Simulation summary

r2SCAN predicts that vanadium chromium carbide (VCr2C2) (Cmcm, orthorhombic) (spin-restricted) has a bulk modulus K of 305 GPa.
r2SCAN predicts that zinc aluminum selenide (ZnAl2Se4) (P-42c, tetragonal) has a r2SCAN-calculated ε_inf of 4.81.
r²SCAN+rVV10 gives titanium gold antimonide (Ti3AuSb5) (P4/mbm, tetragonal) (remark: the magnetic order is undecided) a net magnetization of 0.00 μ_B/atom.
r2SCAN gives Co2Ru5 (C2/m) a V/N of 12.8 Å³ per atom.
r2SCAN predicts that the (100) facet of Sb2O3F4 (C2/c, monoclinic) has a surface energy γ of 0.05 J m⁻².
r²SCAN+rVV10 gives nickel vanadium telluride (NiVTe2) (Pmna, orthorhombic) a calculated density of 6.92 g/cc, a decomposition energy (negative if stable) of 13 meV atom⁻¹, a cohesive energy (E_coh) of 4.12 eV per atom and a density of states at the Fermi level of 0.20 per eV per atom.
r2SCAN gives platinum tin oxide (PtSnO4) (P2/m, monoclinic) a net magnetization of 0.00 μ_B/atom.
r2SCAN gives manganese palladium silicide (Mn13Pd7Si) (Imm2, orthorhombic) (remark: the magnetic order is undecided) a net magnetization of 0.19 μ_B/atom.
r²SCAN+U predicts that Mn2O(SO4) (I41/amd, tetragonal) has a largest local moment of 4.15 μ_B, a saturation magnetisation μ_0M_s of 0.00 T and a min(E_non-FM) − E_FM of -64 meV per magnetic atom.
r2SCAN predicts that cerium vanadium selenide (CeVSe3) (Cmcm, orthorhombic) has a calculated density of 6.22 g/cc, a cohesive energy (E_coh) of 4.84 eV per atom and a density of states at the Fermi level of 0.673 per eV per atom.
r2SCAN gives AuSn2SiAs3 (Pc, monoclinic) a calculated density of 6.71 g/cc, a decomposition energy (negative if stable) of 74 meV atom⁻¹, a cohesive energy (E_coh) of 3.36 eV per atom and a density of states at the Fermi level of 0.24 per eV per atom.
optB86b-vdW gives As2TeSeS (P21/c, monoclinic) a net magnetization of 0.00 μ_B/atom.